Simulation summary

At the r2SCAN level, a Ga atom (bonded to 4 O; 2.38 Å from the defect) at interstitial H (charge +1; as a hydroxyl; nearest metals Ga at 2.4 Å, Zn at 2.5 Å, Zn at 2.5 Å, Zn at 2.7 Å and Zn at 2.7 Å) in amorphous Ga-Zn oxide (Ga:Zn = 1:2) (remark: not checked against measurements; a learned potential made the glass; includes a lasting rearrangement of the glass; without the cell's charged background, about 0.2 eV higher per unit of positive charge; with the core hole its sign may differ) shows an initial-state Ga 1s core-level binding energy shift relative to the Ga average in the defect-free film of 0.46 eV and a change in the atom's initial-state Ga 1s binding energy on introducing the defect of 0.22 eV.
According to harmonic transition-state theory on optB88-vdW//rev-vdW-DF2, the reaction Si2H6* → 2 SiH3* on Ni/Si-terminated NiSi(111) precovered with 1.9 (EtCp) per nm² (in-plane cell area 1.54 nm²) (remark: the same calculation in rev-vdW-DF2 missed its lab check on clean surfaces' barriers; the barrier may be far too high, as the top wasn't joined to the reactant; no saddle, as the path falls straight to the products) has a log10 of the forward rate coefficient in s⁻¹ at 200 °C of 2.4, a log10 of the forward rate coefficient in s⁻¹ at 300 °C of 3.7, a log10 of the forward rate coefficient in s⁻¹ at 400 °C of 4.6 and a lg(k_rev/s⁻¹) at 300 °C, site-normalised, unit coverages of -7.1.
According to ωB97X-D3(BJ), gaseous Si(OMe)3(acac)⁻ (doublet, anion of: (acetylacetonato)trimethoxysilane) has a maximum Hirshfeld α − β electron population of a single OMe ligand of 0.01 and a net Hirshfeld spin on the acetylacetonate (acac) ligand of 0.96.
According to rev-vdW-DF2, the reaction Ir(CH2CHCH2)(CO)3(g) + HCHO(g) → Ir(s) + CH2CCH2(g) + 4 CO(g) + 3/2 H2(g) (remark: this method missed its lab check, putting depositions too far uphill) has an electronic energy change of the reaction, ΔE of 3.67 eV, a ΔG_rxn (200 °C, each gas at 1 bar) of 0.21 eV, a ΔG_rxn (300 °C, each gas at 1 bar) of -0.41 eV and a ΔG_rxn (400 °C, each gas at 1 bar) of -1.02 eV.
According to r2SCAN+rVV10, the band of the N-H stretch of NH bonded to Hf and Si (one mode per cell) at the reacting site after the step N-H* + Hf(NEtMe)4 → N-Hf(NEtMe)3* + HNEtMe on Si(100)-(2×1) with coadsorbed NH₂ and H (one pair per dimer, all NH₂ along one edge of the dimer row) (in-plane cell area of 1.2 nm²) (remark: not checked against measurements; the product may have lower forms) has an IR intensity per cell with the field normal to the surface of 0.0 km/mol.
According to rev-vdW-DF2, the band of the O-H stretch of OH bonded to Ga and In (one mode per cell) at the reacting site after the step O-H* + O-SiH2(NHtBu)* → (O)2SiH2* + tBuNH2 (earlier: SiH2(NHtBu)2 binds at O-H and loses NHtBu as tBuNH2) on amorphous InGaZnO4 with 6.9 OH per nm² (1.2 nm² cell) (remark: such values missed their lab check in r2SCAN+rVV10; one small patch, and a learned potential made the glass; the product may have lower forms) has a band position (harmonic approximation) of 3635 cm^-1.
At the optB88-vdW//rev-vdW-DF2 level, Co(iPr-dad)2 adsorbed on Co/Si-terminated CoSi(100) precovered with 5.1 Cl per nm² (1.56 nm² cell, iPr-dad: 1,4-diisopropyl-1,4-diazabutadiene) (remark: the same calculation in rev-vdW-DF2 missed its lab check on clean surfaces; it binds differently on the clean surface) shows an adsorption energy difference from the bare surface (positive if weaker) of 0.01 eV.
According to PBEsol, Se on S's site next to interstitial H in 2H-MoS2 (P63/mmc) (2H polytype, at the measured lattice, charge -1, Cs symmetry, local vibrational mode: the highest of 3, mainly a stretch of S-H) (remark: rough, as the stretch pulls hard on its neighbours) has a harmonic wavenumber ν̃ of 1412 cm^-1.